Simulation summary

Formula, Functional, Harmonic mean of the directional hole effective masses [m0]
α-cristobalite silicon dioxide, rMS-RPBEl, 1.664